Q: What does rev-vdW-DF2 give for the reaction BH2F* → BH2* + F* on W(110) (remark: not checked against measurements)?
A: The reaction energy at infinite separation of the adsorbed species is -0.21 eV.

Q: What does r2SCAN+rVV10 give for the reaction RuO4 → RuO3* + O* at a full inhibitor layer of methanethiol (bound by MeSH → CH3S* + ½ H2; 6.1 per nm²), less one molecule per cell, on bare Cu(111) slab (1.48 nm² cell) (remark: not checked against measurements; the inhibitors move aside, over an unknown barrier)?
A: The energy of the adsorbed products relative to the separated reactants is -2.45 eV.

Q: What does HSE06-D3(BJ)//r2SCAN+rVV10 give for the reaction Si-H* + SiH3Cl → Si-SiH3* + HCl on silicon (100) surface, 2×1 dimer reconstruction, with one hydrogen atom on each dimer atom (1.18 nm² cell) (remark: not checked against measurements)?
A: The energy of the adsorbed products relative to the separated reactants is 0.28 eV, the reaction energy from the separated reactants to the separated products is 0.44 eV and the by-product desorption energy is 0.16 eV.

Task: estimate the optB88-vdW//rev-vdW-DF2 result for the elementary step SiH2Cl* + * → SiH2* + Cl* on Mo(321) (remark: not checked against measurements).
Answer: reaction energy at infinite separation of the adsorbed species -1.11 eV

Q: What does r2SCAN+rVV10 give for the reaction RuO4 → RuO3* + O* at a full inhibitor layer of C6H6 (bound by C6H6 → C6H6*; 2.5 per nm²) on bare Ru(0001) slab (1.57 nm² cell) (remark: not checked against measurements; includes a rearrangement of the surface; the inhibitors move aside, over an unknown barrier)?
A: The energy of the adsorbed products relative to the separated reactants is -4.75 eV.

Task: estimate the rev-vdW-DF2 result for cleavage of fluorine from surface-bound CH3F, with CH3 and F both staying adsorbed, on NiSi2(111) terminated by silicon (remark: not checked against measurements).
Answer: reaction energy at infinite separation of the adsorbed species -2.71 eV

Task: estimate the rev-vdW-DF2 result for the reaction SiH2N(CH3)2* → SiHN(CH3)2* + H* on Si-terminated ZrSi2(021) (axes c < a < b) (remark: not checked against measurements).
Answer: reaction energy at infinite separation of the adsorbed species -0.31 eV

Task: estimate the rev-vdW-DF2 result for the reaction Ti(CH3CH(CH3)O)3(NH3)* → Ti(CH3CH(CH3)O)2(NH3)* + CH3CH(CH3)O* on N/Ti-terminated TiN(100) (remark: this method puts whole depositions too far uphill).
Answer: reaction energy at infinite separation of the adsorbed species 0.95 eV

Task: estimate the HSE06-D3(BJ)//r2SCAN+rVV10 result for the reaction Cl* + H* → HCl(g) (recombinative desorption) at an atom of a step's edge and the lower terrace's nearest (Si-Cl and C-H) on 4H-SiC(000-1) with bilayer-height steps and H termination away from the reaction site (2.62 nm² cell) (remark: not checked against measurements).
Answer: ΔE_rxn (separated products) 4.81 eV, reaction energy ΔE before by-product desorption, products adsorbed 4.30 eV and product desorption energy 0.51 eV

Task: estimate the r2SCAN+rVV10//rev-vdW-DF2 result for the reaction NbH(Cp)* → NbH* + (Cp)* on Si-terminated NbSi2(10-12) (remark: this method puts whole depositions too far uphill; the surface itself rearranges).
Answer: reaction energy at infinite separation of the adsorbed species 2.25 eV

Q: What does optB88-vdW//rev-vdW-DF2 give for the reaction CH3C(O)2CHC(CH3)O* → CH3C(CH)O* + CH3C(O)O* on Ni(111) (remark: not checked against measurements)?
A: The reaction energy at infinite separation of the adsorbed species is -1.17 eV.

Q: What does r2SCAN+rVV10 give for the reaction Al-O + H2O → Al-OH + H-O of one molecule with one Al-O bond in amorphous MgAl2O4 network (at one 1.82 Å bond picked as typical, with the attacked Al bonded to 5 O, and the leaving O to 2 Al and 1 Mg at angles of 98° and 116° to the bond) (remark: this method missed its lab check on reaction energies; a learned potential made the glass; other bonds change too; the search is unsure in glasses with a metal; the molecule falls apart with no barrier; includes a lasting rearrangement of the glass)?
A: The reaction energy ΔE referenced to the isolated molecule and the bare glass, negative if favorable is 0.24 eV.

Task: estimate the optB88-vdW//rev-vdW-DF2 result for the reaction Al(CH3CH(CH2)CH3)2(N(CH3)2)* → Al(CH3CH(CH2)CH3)(N(CH3)2)* + CH3CH(CH2)CH3* on Al/Sc-terminated Al3Sc(111) (remark: this method puts whole depositions too far uphill).
Answer: reaction energy at infinite separation of the adsorbed species -0.06 eV

Q: What does RPBE//rev-vdW-DF2 give for Ti(CH3)Cl2(ads) + AlH3Cl(ads) → TiH(CH3)Cl2(ads) + AlH2Cl(ads) on Al-terminated γ-TiAl(110) (remark: this method puts whole depositions too far uphill; may include the slab's own magnetism; a bond is so stretched that an adsorbate may be little more than its pieces)?
A: The reaction energy at infinite separation of the adsorbed species is -0.21 eV.

Task: estimate the ωB97M-V//r2SCAN+rVV10 result for the reaction O-H* + HfCl4 → O-HfCl3* + HCl at a full inhibitor layer of bis(dimethylamino)dimethylsilane (bound by SiMe2(NMe2)2 + H* → SiC4H12N* + C2H7N; 1.7 per nm²), less one molecule per cell, on amorphous HfO2 with 6.7 OH per nm² (1.19 nm² cell) (remark: not checked against measurements; one patch of a glass that a learned potential made).
Answer: reaction energy from the separated reactants to the separated products -1.30 eV

Task: estimate the RPBE//r2SCAN+rVV10 result for the etch step Cl2(g) → Cl (on 1 N) + Cl (on 1 Si), with the surface's N-Si parted (Cl2 breaking its Cl-Cl bond) on pristine β-Si3N4(10-10) (1.32 nm² cell) (remark: not checked against measurements).
Answer: reaction energy ΔE_r (product relative to isolated reactants) -3.11 eV

Q: What does RPBE//rev-vdW-DF2 give for the reaction SiCl2N(CH3)2* → SiClN(CH3)2* + Cl* on Ni-terminated δ-Ni2Si(100) (axes b < a < c) (remark: not checked against measurements)?
A: The reaction energy at infinite separation of the adsorbed species is -0.08 eV.

Q: What does RPBE//rev-vdW-DF2 give for the reaction Al(CH3)2* + RuF5* → Al(CH3)2F* + RuF4* on Al-terminated RuAl(100) (remark: this method puts whole depositions too far uphill)?
A: The reaction energy at infinite separation of the adsorbed species is -2.47 eV.

Task: estimate the r2SCAN+rVV10//rev-vdW-DF2 result for the reaction Ir(Me-amd)* + O* → Ir(CH3NC(CH3)NCH2)* + OH* on Ir(111) (Me-amd: N,N'-dimethylacetamidinate) (remark: this method puts whole depositions too far uphill).
Answer: reaction energy at infinite separation of the adsorbed species -0.06 eV

Q: What does PBE0-D3(BJ) on r2SCAN+rVV10 geometries give for the reaction Si-O + HCl → Si-Cl + H-O of one molecule with one Si-O bond in 7 at.% F-doped silica glass (SiOF) modeled as Si36F8O68 (lowest found in a search over such bonds) (remark: the same calculation in r2SCAN+rVV10 missed its lab check on reaction energies; the glass is a bond-switching model)?
A: The reaction energy ΔE referenced to the isolated molecule and the bare glass, negative if favorable is -0.22 eV.

Task: estimate the RPBE//rev-vdW-DF2 result for the elementary step Rh(C2H5)Cl2* + * → Rh(C2H4)Cl2* + H* on Rh(111) (remark: this method puts whole depositions too far uphill).
Answer: reaction energy at infinite separation of the adsorbed species -0.35 eV

Task: estimate the rev-vdW-DF2//r2SCAN+rVV10 result for the reaction Hf(NMe2)4 → C8H23HfN4* + H* (by C-H scission; Hf(NMe2)4 = tetrakis(dimethylamido)hafnium) at a full inhibitor layer of 3-hexyne (bound by hexyne → C6H9* + ½ H2; 3.0 per nm²) on bare Pt(111) (1.67 nm² cell) (remark: not checked against measurements; a product has no bond to the surface, and might desorb).
Answer: energy of the adsorbed products relative to the separated reactants 0.46 eV

Q: What does optB88-vdW//rev-vdW-DF2 give for SiH2I2* → SiHI2* + H* on the Ni/Si-terminated NiSi(010) surface (lattice parameters b < a < c) (remark: not checked against measurements; a bond is so stretched that an adsorbate may be little more than its pieces)?
A: The reaction energy at infinite separation of the adsorbed species is -0.75 eV.

Task: estimate the rev-vdW-DF2 on r2SCAN+rVV10 geometries result for the reaction Si-Si + H2O → Si-OH + H-Si of one molecule with one Si-Si bond in amorphous SiC:H with a hydrogen content of 42 at.% (simulation cell Si40C44H60) (at one 2.31 Å bond picked as typical, with the attacked Si bonded to 1 H, 2 C and 1 Si, and the leaving Si to 2 C and 2 Si at angles of 103°, 113° and 114° to the bond) (remark: the same calculation in r2SCAN+rVV10 missed its lab check on reaction energies; the glass is a bond-switching model).
Answer: reaction energy ΔE referenced to the isolated molecule and the bare glass, negative if favorable 0.48 eV

Q: What does rev-vdW-DF2//r2SCAN+rVV10 give for the reaction 2 Bi (top layer) → Bi2(g) + a dimer vacancy (desorption of a group V dimer) at the two atoms of one dimer (bare Bi and bare Bi) on clean Si(001)-2×1, strained by −3.0% in its plane, with its top layer of Bi (2.22 nm² cell) (remark: not checked against measurements; for the first to leave a perfect terrace; its electronic state is in doubt)?
A: The ΔE_rxn (separated products) is 1.79 eV.

Q: What does HSE06-D3(BJ)//r2SCAN+rVV10 give for the reaction O-[C5H13O2Si]* + Hf(MeCp)2Me(OMe) → O-Hf(MeCp)2(OMe)* + [C5H13O2Si]Me (Hf(MeCp)2Me(OMe) = methoxo(methyl)bis(methylcyclopentadienyl)hafnium) at a full inhibitor layer of trimethoxy(propyl)silane (bound by Si(nPr)(OMe)3 + H* → SiC5H13O2* + CH4O; 2.8 per nm²), less one molecule per cell, on amorphous SiO2 film surface with an areal OH density of 4.1/nm² (1.45 nm² cell) (remark: not checked against measurements; one patch of a glass that a learned potential made; the separated products may be too high; the slab has a lower form)?
A: The reaction energy from the separated reactants to the separated products is -0.51 eV.

Q: What does rev-vdW-DF2//r2SCAN+rVV10 give for the reaction NH3(g) → NH2* + H* (dissociative adsorption; NH2 goes to the Ga atom and H to the N atom) at two bonded surface atoms (bare Ga and bare N) on clean GaN(10-10) (1.32 nm² cell) (remark: not checked against measurements; a state may be no true minimum)?
A: The ΔE_rxn from the separated reactants to the product is -1.76 eV.

Task: estimate the RPBE//r2SCAN+rVV10 result for the reaction AsH* → As* + H* (decomposition of an adsorbed fragment; the group's H moves to a surface Ge atom that is two bonds from its site) bridging the two atoms of one dimer (Ge and Ge) on otherwise clean Si(001)-2×1, with its top layer of Ge (2.36 nm² cell) (remark: not checked against measurements).
Answer: reaction energy 0.23 eV

Q: What does RPBE//rev-vdW-DF2 give for the step WCl6* + Si* → WCl5* + SiCl* on the Si-terminated (112) facet of the tetragonal phase of WSi2 (remark: this method puts whole depositions too far uphill)?
A: The reaction energy at infinite separation of the adsorbed species is -0.50 eV.

Task: estimate the HSE06-D3(BJ)//r2SCAN+rVV10 result for the reaction O-[C5H13O2Si]* + Hf(NMe2)4 → O-Hf(NMe2)3* + [C5H13O2Si]NMe2* (Hf(NMe2)4 = tetrakis(dimethylamido)hafnium) at a full inhibitor layer of trimethoxy(propyl)silane (bound by Si(nPr)(OMe)3 + H* → SiC5H13O2* + CH4O; 2.3 per nm²), less one molecule per cell, on hydroxylated m-ZrO2(-111), bridging OH coverage 4.5 nm⁻² (1.33 nm² cell) (remark: not checked against measurements).
Answer: energy of the adsorbed products relative to the separated reactants -0.19 eV

Task: estimate the RPBE//rev-vdW-DF2 result for the surface reaction Al(N(CH3)2)2Cl(ads) → Al(N(CH3)2)Cl(ads) + N(CH3)2(ads) on IrAl(110) with mixed Al/Ir termination (remark: this method puts whole depositions too far uphill).
Answer: reaction energy at infinite separation of the adsorbed species 0.08 eV

Q: What does HSE06-D3(BJ)//r2SCAN+rVV10 give for the reaction O-[C3H9Si]* + MoCl5 → O-MoCl4* + [C3H9Si]Cl at a full inhibitor layer of (dimethylamino)trimethylsilane (bound by SiMe3(NMe2) + H* → SiC3H9* + C2H7N; 3.4 per nm²), less one molecule per cell, on amorphous TiO2 with 4.1 OH per nm² (1.46 nm² cell) (remark: not checked against measurements; one patch of a glass that a learned potential made; the separated products may be too high)?
A: The reaction energy from the separated reactants to the separated products is -1.39 eV.